Computed values

We ran RPBE at r²SCAN's lattice on Be on Ga's site next to N on As's site in zinc-blende GaAs (F-43m) (charge -1, C3v symmetry) and found that its defect bond length d_N-Be from a single-k-point calculation in the 64-site supercell is 1.764 Å.